Simulation summary

| formula | symmetry | method | result |
|---|---|---|---|
| tetragonal Zr2Ni9Zn | P4/mmm | DFT (r2SCAN) | interband ε2 at 0.5 eV 34; interband ε2 at 0.75 eV 26; interband ε2 at 1 eV 29; interband ε2 at 1.25 eV 41; interband ε2 at 1.5 eV 53; interband ε2 at 2 eV 34 |
| tetragonal TaPd3Zn2 | P4/mmm | DFT (r2SCAN) | V/N 14.6 Å3/atom |